{"formula": "NaZn2Cr2O10H3", "sg": "C2/m", "case": "(201) surface, no spin", "xc": "r2SCAN+rVV10", "remark": "may be polar", "surface formation energy [J/m2]": 0.65}
{"formula": "(0001) hexagonal Laves phase WBe2 surface", "xc": "r2SCAN", "surface formation energy [J/m2]": 3.17}
{"formula": "Li3Ag2F4", "sg": "R-3m", "case": "(10-17) surface", "xc": "r2SCAN", "surface formation energy [J/m2]": 0.53}
{"formula": "(10-14) Ba6CoIn2Ta3O18 surface", "sg": "#166", "case": "spin-unpolarized", "xc": "r2SCAN+rVV10", "surface formation energy [J/m2]": 1.28}
{"formula": "(001) ordered Hg0.4Cd0.4Zn0.2Te surface", "sg": "#119", "xc": "r2SCAN+rVV10", "surface formation energy [J/m2]": 0.23}
{"formula": "(01-18) Y2Th2N3 surface", "sg": "#166", "xc": "r2SCAN", "surface formation energy [J/m2]": 1.12}
{"formula": "LiCuTe", "sg": "I-4c2", "case": "(101) surface", "xc": "r2SCAN", "surface formation energy [J/m2]": 0.44}
{"formula": "YW2O6", "sg": "Pmc21", "case": "(011) surface", "xc": "r2SCAN", "surface formation energy [J/m2]": 1.23}
{"formula": "(001) MnZrF6·5H2O surface", "sg": "#5", "xc": "r2SCAN+U+rVV10", "surface formation energy [J/m2]": 0.30}
{"formula": "ScGe2", "sg": "Cmcm", "case": "(111) surface", "xc": "r2SCAN", "surface formation energy [J/m2]": 0.95}
{"formula": "TlLuTe2", "sg": "R-3m", "case": "(0001) surface, another cut", "xc": "r2SCAN+rVV10", "remark": "may be polar", "surface formation energy [J/m2]": 0.71}
{"formula": "(02-21) paraelectric LN surface", "xc": "r2SCAN", "remark": "perhaps lowered by a distortion", "surface formation energy [J/m2]": 1.02}
{"formula": "(0001) SrIn2As2 surface", "sg": "#194", "xc": "r2SCAN+rVV10", "surface formation energy [J/m2]": 1.00}
{"formula": "dolomite CaMg(CO3)2", "sg": "R-3", "case": "(01-12) surface", "xc": "r2SCAN", "surface formation energy [J/m2]": 0.74}
{"formula": "(102) Cu2SiTe3 surface", "sg": "#62", "xc": "r2SCAN", "surface formation energy [J/m2]": 0.30}
{"formula": "(100) bismuth copper oxyselenide surface", "sg": "#129", "xc": "r2SCAN", "surface formation energy [J/m2]": 0.49}